DFT results

We ran GAM on LaIrPt in P-6m2 and found that its formation enthalpy is -0.44 eV/atom. We ran DFT-LDA on Al3NPAs in P3m1 (remark: doubtful: it includes the strain energy of another functional's geometry) and found that its formation enthalpy is -0.66 eV/atom. We ran SevenNet-0 (machine-learned potential) on Pt3MoSe2Te6 in P3m1 (remark: doubtful: it includes the strain energy of another functional's geometry) and found that its formation enthalpy is -0.31 eV/atom. We ran GGA-PBEsol on CsClF6 in R-3 and found that its formation enthalpy is -1.31 eV/atom. We ran DFT-LDA on Cd5Se4Te in R3m and found that its formation enthalpy is -0.49 eV/atom. We ran DFT-LDA on Sb4O4SeS in Pm and found that its formation enthalpy is -1.08 eV/atom. We ran MACE-MPA-0 (machine-learned potential) on YZr2Ni2 in I4/mmm (remark: doubtful: it relaxed to a cell whose proportions differ from the given one's by over 8%) and found that its formation enthalpy is -0.25 eV/atom. We ran BEEF-vdW on Ta2Ge in I4/mmm and found that its formation enthalpy is -0.13 eV/atom.